Calculated properties

At the DFT (PBEsol) level, BaAl2ZrO6 [R-3] shows an elastic-constant Debye temperature TD of 480.3 K.

At the DFT (PBEsol) level, Sr3GeH2 [Cmcm] shows an elastic-constant Debye temperature TD of 255.9 K.